formula	symmetry	system	theory	remark	result
GaIn3V	R-3m	-	DFT (PBEsol)	-	volume 23 Å³/atom
CoNiSnZr	F-43m	(110) surface, 11.0 Å film	DFT (LDA)	-	density of states within about 0.2 eV of the Fermi level 0.783 states/eV per atom
Ga2STe2	Cm	-	DFT (PBEsol)	-	shear modulus (Hill average) 17.97 GPa; Young's modulus (Hill average) 44.04 GPa; Poisson's ratio (Hill average) 0.226; longitudinal speed of sound in a polycrystal 3.160 km/s; transverse speed of sound in a polycrystal 1.881 km/s; elastic Debye temperature 204.4 K
NbWS4	P1	neutral H interstitial, 36-atom cell	rVV10	-	density of states within about 0.4 eV of the Fermi level 0.418 states/eV per atom
Ag2Se3Si	Cmc21	(010) surface, 10.8 Å film	DFT (LDA)	-	electron affinity 4.6 eV
CSn3Zr5	P63/mcm	neutral antisite tin on the zirconium sublattice (8-fold site), 36-atom cell, from the pure elements	DFT (r2SCAN)	-	formation energy 1.7 eV
6R-TaSe2	R3m	-	BEEF-vdW	-	density of states within about 0.4 eV of the Fermi level 0.554 states/eV per atom
Pd2Al	Pnma	(001) surface, 3.9 Å film	hybrid DFT (HSE06)	doubtful: it includes the strain energy of another functional's geometry	surface energy 1.7 J/m2
AsGa6P4Sb	P3m1	neutral antisite arsenic on the phosphorus sublattice (site 3 of 4), 36-atom cell	HSEsol	-	computed widest gap near the Fermi level 0.548 eV; computed gap between filled and empty levels 0.548 eV
Al2BeTe4	I-4	neutral xenon interstitial, 35-atom cell	hybrid DFT (HSE06)	-	computed widest gap near the Fermi level 1.449 eV; computed gap between filled and empty levels 1.449 eV
CaLaS2	-	(110) film, about 12 Å thick ({100} on the underlying cubic axes), with Pb for the outermost Ca	WC	-	density of states within about 0.2 eV of the Fermi level 0.441 states/eV per atom
O8Ti3Zn2	C2/m	cadmium at the zinc position, 1 in 4	hybrid DFT (HSE06)	-	computed widest gap near the Fermi level 4.163 eV; computed gap between filled and empty levels 4.163 eV
AlGa2Pd2	P-3m1	(0001) surface, 10.3 Å film	DFT (PBEsol)	-	work function 4.4 eV
MoV3	Cmcm	(010) surface, 16.8 Å film	DFT (r2SCAN)	-	computed band gap 0.0 eV
CuNa5O2Te	P4/mmm	arsenic at the tellurium position, 1 in 4	N12	-	net spin moment of the cell 1 μB; largest spin moment on one atom 0.281 μB
NiPd2Fe	P4/mmm	-	DFT (LDA)	doubtful: it includes the strain energy of another functional's geometry	energy of mixing from Ni3Fe and Pd3Fe in the Pm-3m structure 31.05 meV/atom
F6NaRu	R-3	iron at the ruthenium position, 1 in 4	DFT (r2SCAN)	doubtful: it relaxed to a cell whose proportions differ from the given one's by over 8%	net spin moment of the cell 12 μB; largest spin moment on one atom 2.507 μB
MoN2Ti3	C2/m	-	OFR2	doubtful: it includes the strain energy of another functional's geometry	formation energy -1.2 eV/atom
CdCl8K2PdZn	Cm	-	hybrid DFT (HSE06)	-	computed band gap 3.2 eV
Pt3In7	Im-3m	Li substituting for In (4-fold site), 1 in 28	DFT (r2SCAN)	-	density of states within about 0.4 eV of the Fermi level 0.263 states/eV per atom
AsCrMn	P4/nmm	titanium at the manganese position, 1 in 8	hybrid DFT (HSE06)	-	density of states within about 0.4 eV of the Fermi level 0.108 states/eV per atom; spin polarisation near the Fermi level -33.48 %; net spin moment of the cell 2.968 μB; largest spin moment on one atom 4.429 μB
Y4CuZn2Ga	R-3m	(11-20) surface, 12.4 Å film	DFT (LDA)	doubtful: it includes the strain energy of another functional's geometry	surface energy 1.2 J/m2
ordered WSi0.5Ge1.5	Amm2	-	DFT (r2SCAN)	-	mean distance from Ge to its 10 nearest neighbours 2.723 Å
Cu12NiPt	P-1	-	DFT (r2SCAN)	-	density 10.32 g/cm³; mean distance to the nearest neighbour 2.514 Å; lattice constant a 4.406 Å; lattice constant b 5.137 Å; lattice constant c 8.003 Å; mean distance from Ni to its 12 nearest neighbours 2.550 Å
Au3MnTi4	P4/mmm	neutral antisite titanium on the gold sublattice (13-fold site), 32-atom cell	DFT (r2SCAN)	-	density of states within about 0.4 eV of the Fermi level 0.738 states/eV per atom; spin polarisation near the Fermi level 14.84 %; largest spin moment on one atom 1.475 μB
CoPtNi2	I4/mmm	(100) surface, 3.6 Å film	PBEsol+DMFT	-	largest lasting moment of a d shell in the paramagnet 1.848 μB; largest instantaneous moment of a d shell 1.957 μB
Ga2Ni2Sr	I4/mmm	(101) surface, 11.5 Å film	hybrid DFT (HSE06)	doubtful: it includes the strain energy of another functional's geometry	surface energy 0.9 J/m2
Ca2MoN3	P-1	-	DFT (PBEsol)	-	transverse speed of sound in a polycrystal 3.165 km/s; elastic Debye temperature 430.1 K
β-Al9Mn3Si	-	molybdenum at the manganese position, 1 in 6	hybrid DFT (HSE06)	doubtful: the moment doesn't fit the electron count, so bands are partly filled on this k-mesh	computed gap between filled and empty levels 0.000 eV; net spin moment of the cell 9.5 μB; largest spin moment on one atom 2.645 μB
C4NbTa2Ti	I-4m2	(100) surface, 4.4 Å film	rev-vdW-DF2	doubtful: it includes the strain energy of another functional's geometry	surface energy 2.2 J/m2
Cd2Hg2SSe3	Amm2	-	DFT (PBEsol)	-	bulk modulus 54 GPa
AgAu12Pt3	P4/mmm	zinc at the gold position (site 4 of 5), 1 in 24	DFT (r2SCAN)	-	density of states within about 0.4 eV of the Fermi level 0.304 states/eV per atom